First-principles data

| Compound | System | Method | Remark | Result |
|---|---|---|---|---|
| reaction of the OH⁻ anion with Si(OH)3–SnH3 (model compound for SiGeSn) that cleaves the Si–Sn linkage in water | 3 additional explicit water molecules, 1 M etchant, associative mechanism | ωB97M-V/C-PCM//B3LYP-D4 | this method missed its lab check | Gibbs energy of activation at 25 °C taken as the largest increase from the reactants or any preceding minimum 50.5 kJ/mol; per-bond log10 TST rate (rate in s⁻¹) for 1 M etchant at T = 25 °C 4.0 |
| aqueous cleavage of the Si-O bond of SiF3-OGe(OH)3 (a cluster model of SiGe's oxide) by water (helped by H3PO4) | 3 additional explicit water molecules, 1 M etchant, associative mechanism | ωB97M-V/C-PCM//B3LYP-D4 | this method missed its lab check | Gibbs energy of activation at 25 °C taken as the largest increase from the reactants or any preceding minimum 49.6 kJ/mol; per-bond log10 TST rate (rate in s⁻¹) for 1 M etchant at T = 25 °C 4.1 |
| the aqueous cleavage of the Sn-O bond of Sn(OH)3-OSn(OH)2CH3 (a cluster model of a tin-oxo resist) by HF2⁻ | 3 further explicit waters, etchant at 1 mol/L, a second alternative to the lowest path found, a path on which the metal first binds the new group | ωB97M-V/C-PCM//B3LYP-D4 | this method missed its lab check; the metal has fewer neighbors than in many solids, so may react far more easily than its film; the metal may hold too few waters; ωB97M-V's barriers on metals are below measured ones; forms with a further bridge, which can be much lower, were left out | Gibbs energy of activation at 25 °C taken as the largest increase from the reactants or any preceding minimum 60.3 kJ/mol |
| wet-etch step in which aqueous HF2⁻ cleaves the SiC or SiCO model cluster SiF3-CH(SiH3)2 at the Si-C bond | 3 additional explicit water molecules, 1 M etchant, associative mechanism | ωB97M-V/C-PCM//B3LYP-D4 | this method missed its lab check | Gibbs energy of activation at 25 °C taken as the largest increase from the reactants or any preceding minimum 108.1 kJ/mol; per-bond log10 TST rate (rate in s⁻¹) for 1 M etchant at T = 25 °C -6.2 |
| the aqueous cleavage of the Hf-O bond of Hf(OH)3-OTi(OH)3 (a cluster model of doped or mixed HfO2) by acid hydrolysis with H3O⁺ | 3 further explicit waters, etchant at 1 mol/L, hydrolysis | ωB97M-V/C-PCM//B3LYP-D4 | this method missed its lab check; the metal has fewer neighbors than in many solids, so may react far more easily than its film; the metal may hold too few waters; ωB97M-V's barriers on metals are below measured ones; forms with a further bridge, which can be much lower, were left out | Gibbs energy of activation at 25 °C taken as the largest increase from the reactants or any preceding minimum 101.4 kJ/mol; per-bond log10 TST rate (rate in s⁻¹) for 1 M etchant at T = 25 °C -5.0 |
| wet chemical oxidation of the In-P bond in InP (cluster model In(OH)2(H2O)-PH2) by aqueous H2O2 | 3 extra explicit H2O, [etchant] = 1 M, multistep oxidation, not the lowest path found | ωB97M-V/SMD//B3LYP-D4 | this method missed its lab check; probably too high, as this functional overestimates saddles with a long O-O bond; the metal has fewer neighbors than in many solids, so may react far more easily than its film; the metal may hold too few waters; ωB97M-V's barriers on metals are below measured ones | Gibbs energy of activation at 25 °C taken as the largest increase from the reactants or any preceding minimum 136.2 kJ/mol |
| aqueous cleavage of the Si-O bond of Si(OH)3-OH by HF with HCl | extra explicit H2O: 3, etchant: 1 mol/L, preassociated, mechanism: associative | PBE0-D3(BJ)/SMD//B3LYP-D4 | this method missed its lab check | Gibbs energy of activation at 25 °C taken as the largest increase from the reactants or any preceding minimum 59.4 kJ/mol; base-10 logarithm of the per-bond Eyring rate in s⁻¹ at 25 °C and a pre-associated etchant concentration of 1 mol L⁻¹ 2.4 |
| the aqueous cleavage of the Ge-H bond of Ge(GeH3)(OH)2-H (a cluster model of germanium) by water | 3 further explicit waters, in pure water, associative path | r²SCAN-D4/SMD//B3LYP-D4 | this method missed its lab check; ωB97M-V's barriers for Ge and SiGe are far above those from measured etch rates | Gibbs energy of activation at 25 °C taken as the largest increase from the reactants or any preceding minimum 117.2 kJ/mol; log10 k (Eyring, per bond, k in s⁻¹, 25 °C, pure water) -7.7 |
| the aqueous cleavage of the Ge-H bond of Ge(GeH3)3-H (a cluster model of germanium) by F⁻ | 3 further explicit waters, etchant at 1 mol/L, direct path with no adduct | ωB97M-V/SMD//B3LYP-D4 | this method missed its lab check; ωB97M-V's barriers for Ge and SiGe are far above those from measured etch rates | Gibbs energy of activation at 25 °C taken as the largest increase from the reactants or any preceding minimum 178.2 kJ/mol; per-bond log10 TST rate (rate in s⁻¹) for 1 M etchant at T = 25 °C -18.4; log k2 (Eyring, per bond, k2 in M⁻¹ s⁻¹, 25 °C, infinite dilution) -18.4 |
| acidic hydrolysis of Si(SiH3)3–F (a cluster model for Si after halogen-based etching) at its Si–F bond by H3O⁺ in water | 1 further explicit water, etchant at 1 mol/L, direct path with no adduct | ωB97M-V/C-PCM//B3LYP-D4 | this method missed its lab check; rough, as its top isn't a saddle; with so few waters the separated reactants lie too high, so the etchant seems too reactive | Gibbs energy of activation at 25 °C taken as the largest increase from the reactants or any preceding minimum 101.6 kJ/mol; per-bond log10 TST rate (rate in s⁻¹) for 1 M etchant at T = 25 °C -5.0 |
| aqueous cleavage of the Si-O bond of SiF3-OSi(OH)3 (a cluster model of SiO2) by water (helped by NH4⁺) | 3 additional explicit water molecules, 1 M etchant, associative mechanism | ωB97M-V/C-PCM//B3LYP-D4 | this method missed its lab check | Gibbs energy of activation at 25 °C taken as the largest increase from the reactants or any preceding minimum 48.6 kJ/mol; per-bond log10 TST rate (rate in s⁻¹) for 1 M etchant at T = 25 °C 4.3 |
| the aqueous cleavage of the Si-O bond of Si(OSiH3)2(OH)-OSiH3 (a cluster model of SiO2) by H2O2 (keeping its O-O bond) | 3 further explicit waters, etchant at 1 mol/L, an alternative to the lowest path found, associative path | r²SCAN-D4/SMD//B3LYP-D4 | this method missed its lab check | Gibbs energy of activation at 25 °C taken as the largest increase from the reactants or any preceding minimum 81.0 kJ/mol |
| oxidation of the Si–Si bond in the silicon cluster model Si(SiH3)3-SiH3 by HO2⁻ in aqueous solution | with 3 extra water molecules treated explicitly, 1 mol L⁻¹ etchant, oxidation via a multistep mechanism | ωB97M-V/SMD//B3LYP-D4 | this method missed its lab check | Gibbs energy of activation at 25 °C taken as the largest increase from the reactants or any preceding minimum 37.3 kJ/mol; per-bond log10 TST rate (rate in s⁻¹) for 1 M etchant at T = 25 °C 6.3; log k2 (Eyring, per bond, k2 in M⁻¹ s⁻¹, 25 °C, infinite dilution) 6.3 |
| aqueous Ga-As scission with H3PO4 as the etching species (Ga(OH)2(H2O)-AsH2 cluster for GaAs) | no further explicit waters, etchant at 1 mol/L, a path on which the metal first binds the new group | ωB97M-V/SMD//B3LYP-D4 | this method missed its lab check; the metal has fewer neighbors than in many solids, so may react far more easily than its film; the metal may hold too few waters; ωB97M-V's barriers on metals are below measured ones | Gibbs energy of activation at 25 °C taken as the largest increase from the reactants or any preceding minimum 74.2 kJ/mol; per-bond log10 TST rate (rate in s⁻¹) for 1 M etchant at T = 25 °C -0.2 |
| reaction of the H2PO4⁻ anion with TaO(OH)2–OTaO(OH)2 (model compound for Ta2O5) that cleaves the Ta–O linkage in water | 3 additional explicit H₂O, etchant at 1 mol L⁻¹, path starting with binding of the new group at the metal center | ωB97M-V/SMD//B3LYP-D4 | this method missed its lab check; rough, as its top isn't a saddle; the metal has fewer neighbors than in many solids, so may react far more easily than its film; the metal may hold too few waters; ωB97M-V's barriers on metals are below measured ones; forms with a further bridge, which can be much lower, were left out | Gibbs energy of activation at 25 °C taken as the largest increase from the reactants or any preceding minimum 56.7 kJ/mol; per-bond log10 TST rate (rate in s⁻¹) for 1 M etchant at T = 25 °C 2.9 |
| the aqueous cleavage of the B-O bond of B(OH)2-OSi(OH)3 (a cluster model of borosilicate glass) by NH2OH (by its O) | 3 further explicit waters, etchant at 1 mol/L, associative path | PBE0-D3(BJ)/SMD//B3LYP-D4 | this method missed its lab check | Gibbs energy of activation at 25 °C taken as the largest increase from the reactants or any preceding minimum 49.5 kJ/mol; per-bond log10 TST rate (rate in s⁻¹) for 1 M etchant at T = 25 °C 4.1 |
| acid hydrolysis of the Ga–P bond in the GaP cluster model GaCl2(H2O)-PH2 by aqueous H3O⁺ | hydrolysis in 1 M etchant with 3 extra explicit solvent waters | ωB97M-V/SMD//B3LYP-D4 | this method missed its lab check; the metal has fewer neighbors than in many solids, so may react far more easily than its film; the metal may hold too few waters; ωB97M-V's barriers on metals are below measured ones | Gibbs energy of activation at 25 °C taken as the largest increase from the reactants or any preceding minimum 62.8 kJ/mol; per-bond log10 TST rate (rate in s⁻¹) for 1 M etchant at T = 25 °C 1.8 |
| aqueous cleavage of the Ge-N bond of Ge(OH)3-NHGeH3 (a cluster model of germanium oxynitride) by HF2⁻ | 3 additional explicit water molecules, 1 M etchant, associative pathway, not the lowest path found | ωB97M-V/SMD//B3LYP-D4 | this method missed its lab check | Gibbs energy of activation at 25 °C taken as the largest increase from the reactants or any preceding minimum 37.3 kJ/mol |
| Ge(OH)3-NHGe(OH)3 + H2O reaction (aq, Ge–N cleavage, cluster model of oxidized Ge nitride surface) | associative reaction in pure water with 3 more waters included explicitly | PBE0-D3(BJ)/SMD//B3LYP-D4 | this method missed its lab check | Gibbs energy of activation at 25 °C taken as the largest increase from the reactants or any preceding minimum 55.7 kJ/mol; log10 k (Eyring, per bond, k in s⁻¹, 25 °C, pure water) 3.0 |
| aqueous oxidation of the Si-H bond of Si(AsH2)(SiH3)(OH)-H (a cluster model of silicon with arsenic) by peracetic acid | 3 extra explicit H2O, [etchant] = 1 M, multistep oxidation, not the lowest path found | r²SCAN-D4/SMD//B3LYP-D4 | this method missed its lab check | Gibbs energy of activation at 25 °C taken as the largest increase from the reactants or any preceding minimum 63.4 kJ/mol |
| Si nitride Si-N scission by H3PO4 (Si(NHSiH3)F2-NHSiH3 cluster, aqueous phase) | 3 additional explicit water molecules, 1 M etchant, associative pathway, not the lowest path found | LC-ωPBE-D3(BJ)/SMD//B3LYP-D4 | this method missed its lab check; ωB97M-V's Si-N barriers are far below those from measured etch rates | Gibbs energy of activation at 25 °C taken as the largest increase from the reactants or any preceding minimum 35.9 kJ/mol |
| the aqueous cleavage of the Si-N bond of Si(NH2)2(OH)-NH2 (a cluster model of silicon nitride) by HF2⁻ | 3 further explicit waters, etchant at 1 mol/L, an alternative to the lowest path found, associative path | PBE0-D3(BJ)/SMD//B3LYP-D4 | this method missed its lab check; ωB97M-V's Si-N barriers are far below those from measured etch rates | Gibbs energy of activation at 25 °C taken as the largest increase from the reactants or any preceding minimum 35.6 kJ/mol |
| the aqueous cleavage of the Ti-N bond of Ti(NH2)3-NHTi(NH2)3 (a cluster model of a nitrogen-rich nitride of Ti) by HO2⁻ (keeping its O-O bond) | 3 further explicit waters, etchant at 1 mol/L, direct path with no adduct | ωB97M-V/SMD//B3LYP-D4 | this method missed its lab check; the metal has fewer neighbors than in many solids, so may react far more easily than its film; the metal may hold too few waters; ωB97M-V's barriers on metals are below measured ones; forms with a further bridge, which can be much lower, were left out | Gibbs energy of activation at 25 °C taken as the largest increase from the reactants or any preceding minimum 28.6 kJ/mol; per-bond log10 TST rate (rate in s⁻¹) for 1 M etchant at T = 25 °C 7.8 |
| aqueous cleavage of the Si-Ge bond of Si(OSiH3)(GeH3)2-GeH3 (a cluster model of SiGe under its native oxide) by water | in pure water, 3 extra waters treated explicitly, associative pathway other than the most favorable one found | ωB97M-V/SMD//B3LYP-D4 | this method missed its lab check; ωB97M-V's barriers for Ge and SiGe are far above those from measured etch rates | Gibbs energy of activation at 25 °C taken as the largest increase from the reactants or any preceding minimum 94.2 kJ/mol |
| reaction of SiH(OH)2-NHSiH3 (SiN cluster model) with liquid water to break the Si-N bond | in pure water, 3 extra waters treated explicitly, associative pathway other than the most favorable one found | PBE0-D3(BJ)/SMD//B3LYP-D4 | this method missed its lab check; ωB97M-V's Si-N barriers are far below those from measured etch rates | Gibbs energy of activation at 25 °C taken as the largest increase from the reactants or any preceding minimum 80.6 kJ/mol |
| Si–O bond scission in aqueous Si(OSiH3)3-OSiH3, a molecular model of SiO2, by H2O with the aid of H3PO4 | 3 additional explicit water molecules, 1 M etchant, associative pathway, not the lowest path found | ωB97M-V/C-PCM//B3LYP-D4 | this method missed its lab check | Gibbs energy of activation at 25 °C taken as the largest increase from the reactants or any preceding minimum 105.1 kJ/mol |
| Si–Ge oxidation by HO2⁻(aq) in SiGe modeled as the Si(SiH3)2(OH)-GeH3 cluster | with 3 extra water molecules treated explicitly, 1 mol L⁻¹ etchant, oxidation via a multistep mechanism | PBE0-D3(BJ)/SMD//B3LYP-D4 | this method missed its lab check; ωB97M-V's barriers for Ge and SiGe are far above those from measured etch rates | Gibbs energy of activation at 25 °C taken as the largest increase from the reactants or any preceding minimum 25.3 kJ/mol; per-bond log10 TST rate (rate in s⁻¹) for 1 M etchant at T = 25 °C 8.4 |
| the aqueous cleavage of the Si-H bond of Si(GeH3)(SiH3)(OH)-H (a cluster model of SiGe) by water | 3 further explicit waters, in pure water, an alternative to the lowest path found, associative path | LC-ωPBE-D3(BJ)/SMD//B3LYP-D4 | this method missed its lab check; a structure keeps a stray imaginary mode | Gibbs energy of activation at 25 °C taken as the largest increase from the reactants or any preceding minimum 114.6 kJ/mol |
| the aqueous cleavage of the Zn-O bond of Zn(OH)(H2O)2-OZn(OH)(H2O)2 (a cluster model of an oxide of In, Ga, Zn or Sn, such as IGZO or ITO) by water (helped by NH3) | 3 further explicit waters, etchant at 1 mol/L, hydrolysis | LC-ωPBE-D3(BJ)/SMD//B3LYP-D4 | this method missed its lab check; the metal has fewer neighbors than in many solids, so may react far more easily than its film; the metal may hold too few waters; ωB97M-V's barriers on metals are below measured ones; forms with a further bridge, which can be much lower, were left out | largest free energy barrier at 25 °C measured from the reactants or any preceding on- or off-pathway minimum 70.2 kJ/mol; per-bond log10 TST rate (rate in s⁻¹) for 1 M etchant at T = 25 °C 0.5 |
| reaction of the OH⁻ anion with WO2(OH)–OWO2OH (model compound for WO3) that cleaves the W–O linkage in water | hydrolysis in 1 M etchant with 6 extra explicit solvent waters | LC-ωPBE-D3(BJ)/SMD//B3LYP-D4 | this method missed its lab check; the metal has fewer neighbors than in many solids, so may react far more easily than its film; the metal may hold too few waters; ωB97M-V's barriers on metals are below measured ones; forms with a further bridge, which can be much lower, were left out | Gibbs energy of activation at 25 °C taken as the largest increase from the reactants or any preceding minimum 17.2 kJ/mol; per-bond log10 TST rate (rate in s⁻¹) for 1 M etchant at T = 25 °C 9.8 |
| aqueous-phase peracetic acid oxidation of the Si-Sn bond in a Si(OH)3-SnH3 cluster representing SiGeSn | 3 additional explicit water molecules, 1 M etchant, single-step oxidation, alternative to the lowest pathway found | ωB97M-V/SMD//B3LYP-D4 | this method missed its lab check | Gibbs energy of activation at 25 °C taken as the largest increase from the reactants or any preceding minimum 95.7 kJ/mol |
| acidic Si-O hydrolysis of Si(OH)3-OAl(OH)2(H2O) (Al silicate cluster) with H3O⁺(aq) | 3 additional explicit water molecules, 1 M etchant, associative pathway, not the lowest path found | r²SCAN-D4/SMD//B3LYP-D4 | this method missed its lab check; the metal has fewer neighbors than in many solids, so may react far more easily than its film; the metal may hold too few waters; forms with a further bridge, which can be much lower, were left out | Gibbs energy of activation at 25 °C taken as the largest increase from the reactants or any preceding minimum 74.7 kJ/mol |